compound	symmetry	method	lowest optical phonon at the zone centre (negative if imaginary) [cm⁻¹]
In4NP2As	Pm	PET-OMAD-S (machine-learned potential)	37.89